Calculated properties

According to r²SCAN, NiTa [P4/nmm] has a minimum optical phonon frequency ω_min at the Γ point (imaginary modes negative) of 142.1 1/cm.
According to HSE, tetragonal intermetallic MgPtPd₂ [P4/mmm] (+2% (001) biaxial strain) has a minimum optical phonon frequency ω_min at the Γ point (imaginary modes negative) of 109.6 1/cm.
According to GGA-PBEsol, rhombohedral potassium copper fluoride KCuF₂ [R3̄m] has a minimum optical phonon frequency ω_min at the Γ point (imaginary modes negative) of 123.2 1/cm.
According to CHGNet 0.3.0+D3(BJ) (machine-learned potential), KCe2FeO6 [R-3] has a minimum optical phonon frequency ω_min at the Γ point (imaginary modes negative) of 57.53 1/cm.
According to GGA-PBEsol, orthorhombic ordered Al₁.₅Ga₀.₅NAs [Amm2] has a minimum optical phonon frequency ω_min at the Γ point (imaginary modes negative) of 69.55 1/cm.
According to GGA-PBEsol, tetragonal silver cadmium aluminum selenide AgCd₂AlSe₄ [I4̄] (at a pressure of 2 GPa) has a minimum optical phonon frequency ω_min at the Γ point (imaginary modes negative) of 30.21 1/cm.
According to PET-OMat-S (machine-learned potential), hexagonal intermetallic Ti₃Co₂Cu₃ [P6̄2m] has a minimum optical phonon frequency ω_min at the Γ point (imaginary modes negative) of 105.5 1/cm.
At the r²SCAN+D3(BJ) level, tetragonal rubidium sodium tantalum selenide RbNa₂TaSe₄ [I4̄2m] (at a pressure of 8 GPa) shows a minimum optical phonon frequency ω_min at the Γ point (imaginary modes negative) of -35.69 1/cm, a relative permittivity εr (electronic contribution, averaged over directions) of 5.091, a n∞ (orientational average) of 2.256 and a birefringence n∥ − n⊥ relative to the optic axis of -0.057.
According to rVV10, trigonal TaMo₃Se₇Te [P3m1] (at a pressure of 4.5 GPa) has a minimum optical phonon frequency ω_min at the Γ point (imaginary modes negative) of 21.59 1/cm.
According to HSE, L21 VRu₂Si (at a pressure of 2.5 GPa) (remark: not the ground state) has a minimum optical phonon frequency ω_min at the Γ point (imaginary modes negative) of 246.6 1/cm.
According to r²SCAN, rhombohedral magnesium zirconium nitride MgZrN₂ [R3̄m] (at a pressure of 10 GPa) has a minimum optical phonon frequency ω_min at the Γ point (imaginary modes negative) of 190.1 1/cm, an average lattice thermal conductivity at 300 K of 25.20 W/(m·K), a κL perpendicular to c at 300 K of 28.45 W/(m·K), a κph ∥ c at 300 K of 18.70 W/(m·K) and an average lattice thermal conductivity of the isotopically pure crystal at 300 K of 26.58 W/(m·K).
According to PET-OMat-S (machine-learned potential), Pt2NiIn [P4/mmm] has a minimum optical phonon frequency ω_min at the Γ point (imaginary modes negative) of 86.94 1/cm.
At the GGA-PBEsol level, orthorhombic GaB₂As₃ [Imm2] shows a minimum optical phonon frequency ω_min at the Γ point (imaginary modes negative) of 97.76 1/cm, an average lattice thermal conductivity at 300 K of 66.07 W/(m·K) and an average lattice thermal conductivity of the isotopically pure crystal at 300 K of 68.49 W/(m·K).
At the r²SCAN level, orthorhombic ordered InP₀.₈Sb₀.₂ [Imm2] (-2.4% (100) biaxial strain) shows a minimum optical phonon frequency ω_min at the Γ point (imaginary modes negative) of 41.48 1/cm.
According to r²SCAN, Hg5S3SeTe [R3m] (on the lattice of Cd5S3SeTe) has a minimum optical phonon frequency ω_min at the Γ point (imaginary modes negative) of 11.24 1/cm.
According to GGA-PBEsol, β-Sn (-0.8% (100) biaxial strain) has a minimum optical phonon frequency ω_min at the Γ point (imaginary modes negative) of 42.73 1/cm.
At the GGA-PBEsol level, trigonal lithium hafnium nitride Li₂HfN₂ [P3̄m1] shows a minimum optical phonon frequency ω_min at the Γ point (imaginary modes negative) of 207.1 1/cm, an average lattice thermal conductivity at 300 K of 14.68 W/(m·K), a κL perpendicular to c at 300 K of 18.63 W/(m·K), a κph ∥ c at 300 K of 6.788 W/(m·K) and an average lattice thermal conductivity of the isotopically pure crystal at 300 K of 14.91 W/(m·K).
According to GGA-PBEsol, monoclinic cesium strontium magnesium sulfide Cs₂SrMg₂S₄ [C2/m] (+1.6% (001) biaxial strain, out-of-plane dimension fixed) has a minimum optical phonon frequency ω_min at the Γ point (imaginary modes negative) of 35.56 1/cm.
At the GGA-PBEsol level, Zr3Ti3CoSe2 [P-62m] shows a minimum optical phonon frequency ω_min at the Γ point (imaginary modes negative) of 123.5 1/cm, a phonon-induced electrical resistivity parallel to the basal plane at 300 K of 178.8 μΩ·cm, a phonon-limited resistivity along the c axis at 300 K of 25.23 μΩ·cm, a λ of 0.399 and a mean free path le of conduction electrons at 300 K of 3.433 nm.
At the GAM level, tetragonal intermetallic HfPt₂Au [P4/mmm] (in the unit cell of HfPt₂Ni) shows a minimum optical phonon frequency ω_min at the Γ point (imaginary modes negative) of 130.3 1/cm.
At the HSE level, CaCu4In [F-43m] shows a minimum optical phonon frequency ω_min at the Γ point (imaginary modes negative) of 100.3 1/cm.
At the GGA-PBEsol level, LaMn2AlGaC [P4mm] shows a minimum optical phonon frequency ω_min at the Γ point (imaginary modes negative) of 141.0 1/cm.
At the r²SCAN level, orthorhombic lutetium sulfide Lu₂S₃ [Fddd] shows a minimum optical phonon frequency ω_min at the Γ point (imaginary modes negative) of 44.31 1/cm, a relative permittivity εr (electronic contribution, averaged over directions) of 5.703 and a n∞ (orientational average) of 2.388.
According to HSE, tetragonal magnesium tin selenide Mg₃SnSe₄ [P4/mmm] (in the unit cell of Mg₃SnS₄) has a minimum optical phonon frequency ω_min at the Γ point (imaginary modes negative) of 48.84 1/cm.
According to r²SCAN, trigonal K₃ClBr₂ [P3̄m1] (at a pressure of 0.5 GPa) has a minimum optical phonon frequency ω_min at the Γ point (imaginary modes negative) of 62.28 1/cm, a relative permittivity εr (electronic contribution, averaged over directions) of 2.416, a n∞ (orientational average) of 1.554 and a birefringence n∥ − n⊥ relative to the optic axis of -0.002.
At the HSE level, trigonal In₃BP₃Sb [P3m1] shows a minimum optical phonon frequency ω_min at the Γ point (imaginary modes negative) of 24.31 1/cm.
At the HSE level, tetragonal yttrium cobalt germanide YCo₂Ge₂ [I4/mmm] (+3% (001) biaxial strain) shows a minimum optical phonon frequency ω_min at the Γ point (imaginary modes negative) of 139.3 1/cm.
According to PET-OMAD-S (machine-learned potential), Ta2Pd [P4/nmm] (+2.25% shear strain between [001] and [100]) has a minimum optical phonon frequency ω_min at the Γ point (imaginary modes negative) of 77.11 1/cm.
At the LDA level, L10 FePt [P4/mmm] (at 12 GPa) shows a minimum optical phonon frequency ω_min at the Γ point (imaginary modes negative) of 187.6 1/cm.
According to r²SCAN, orthorhombic ordered Cd₀.₅Hg₀.₂₅Zn₀.₂₅S₀.₂₅Te₀.₇₅ [Amm2] has a minimum optical phonon frequency ω_min at the Γ point (imaginary modes negative) of 12.32 1/cm.
At the GGA-PBEsol level, LiSr2AuO4 [P4/mmm] shows a minimum optical phonon frequency ω_min at the Γ point (imaginary modes negative) of 98.87 1/cm, a relative permittivity εr (electronic contribution, averaged over directions) of 4.414 and a n∞ (orientational average) of 2.101.
At the GGA-PBEsol level, orthorhombic NbTi₂C₂N [Amm2] shows a minimum optical phonon frequency ω_min at the Γ point (imaginary modes negative) of 63.69 1/cm.